First-principles data

the reaction SiH4* → SiH3* + H* on Si-terminated tetragonal MoSi2(112) precovered with 4.8 Cl per nm², 1.24 nm² cell / rev-vdW-DF2 (remark: this method missed its lab check on clean surfaces' barriers; the saddle has no imaginary mode on a rigid slab; any barrier to entering the layer is left out) / transition-state energy referenced to the vapour-phase reactant: 0.01 eV
reaction Ru(Me-amd)2(CO)2* → Ru(Me-amd)(CO)2* + Me-amd* on Ru(10-15) precovered with 5.9 CH3 per nm², 1.69 nm² cell, Me-amd: N,N'-dimethylacetamidinate / RPBE//rev-vdW-DF2 (remark: the layer rearranges into a higher form than its reference, and a lower one may exist; the search may have missed a lower arrangement of the layer; the top lies below the separated reactants or products) / transition-state energy referenced to the vapour-phase reactant: 3.31 eV / transition-state destabilisation relative to the clean surface, both energies referenced to the gas (positive = less stable): 5.15 eV
Ni(CO)4* ⟶ Ni(CO)3* + CO* on Ni/Si-terminated NiSi(111) with an I areal density of 4.3 atoms per nm², 1.16 nm² cell / RPBE//rev-vdW-DF2 / transition-state energy referenced to the vapour-phase reactant: 2.24 eV
reaction CH3OH* → CH3* + OH* on Ir(211) precovered with 1.6 hfac per nm², 1.82 nm² cell, hfac: hexafluoroacetylacetonate / RPBE//rev-vdW-DF2 (remark: any barrier to entering the layer is left out) / transition-state energy referenced to the vapour-phase reactant: 0.94 eV
fragmentation of surface-bound Si3H8 into SiH3SiH2 and SiH3 adsorbates on Si-terminated NbSi2(10-12) after preadsorption of 16.9 × 10¹⁴ Nb atoms/cm², 1.53 nm² cell / optB88-vdW//rev-vdW-DF2 (remark: the same calculation in rev-vdW-DF2 missed its lab check on clean surfaces' barriers; the surface itself rearranges; the layer rearranges into a lower form than its reference; the layer is metastable; only an estimate, as no saddle converged; a reactant or product has no intact minimum) / transition-state energy referenced to the vapour-phase reactant: -2.38 eV
the reaction MoO2I2* → MoOI2* + O* on Mo(321) precovered with 10.8 O per nm², 1.11 nm² cell / optB88-vdW//rev-vdW-DF2 (remark: the same calculation in rev-vdW-DF2 missed its lab check on clean surfaces' barriers; the barrier may be far too high, as the path may not begin at the reactant's lowest pose; the saddle has no imaginary mode on a rigid slab; the layer rearranges into a higher form than its reference, and a lower one may exist) / transition-state energy referenced to the vapour-phase reactant: -2.54 eV / transition-state destabilisation relative to the clean surface, both energies referenced to the gas (positive = less stable): 4.20 eV
reaction Co(iPr-dad)2* → Co(CH3CH(CH3)NCHCNCH(CH3)CH3)(iPr-dad)* + H* on Si-terminated CoSi2(111) precovered with 0.7 iPr-dad per nm², 1.49 nm² cell, iPr-dad: 1,4-diisopropyl-1,4-diazabutadiene / optB88-vdW//rev-vdW-DF2 (remark: the same calculation in rev-vdW-DF2 missed its lab check on clean surfaces' barriers; any barrier to entering the layer is left out) / transition-state energy referenced to the vapour-phase reactant: -0.54 eV
reaction Rh(MeCp)(chd)* → Rh(MeCp)* + chd* on Rh(211) precovered with 11.2 H per nm², 1.78 nm² cell, chd: 1,3-cyclohexadiene / optB88-vdW//rev-vdW-DF2 (remark: the same calculation in rev-vdW-DF2 missed its lab check on clean surfaces' barriers; DFT didn't follow the whole path; an earlier saddle may be higher) / transition-state energy referenced to the vapour-phase reactant: -1.33 eV
reaction AlCl3* → AlCl2* + Cl* on Al-terminated θ-CuAl2(001) precovered with 3.8 (Cp) per nm², 1.83 nm² cell / RPBE//rev-vdW-DF2 (remark: the surface itself rearranges; the layer rearranges into a higher form than its reference, and a lower one may exist; the search may have missed a lower arrangement of the layer; any barrier to entering the layer is left out; only an estimate, as no saddle converged) / transition-state energy referenced to the vapour-phase reactant: 1.68 eV
the reaction SiH3N(CH3)2* → N(CH3)2* + SiH3* on Si-terminated IrSi(011) (axes b < a < c) precovered with 5.1 F per nm², 1.57 nm² cell / RPBE//rev-vdW-DF2 (remark: the surface itself rearranges; any barrier to entering the layer is left out; only an estimate, as no saddle converged) / transition-state energy referenced to the vapour-phase reactant: 1.10 eV
RhF6* scission to RhF5* + F* on Si-terminated RhSi (011) (MnP structure type, axis convention b < a < c) precovered by 7.6 I nm⁻², 1.58 nm² cell / RPBE//rev-vdW-DF2 (remark: the layer rearranges into a higher form than its reference, and a lower one may exist; any barrier to entering the layer is left out) / transition-state energy referenced to the vapour-phase reactant: -2.37 eV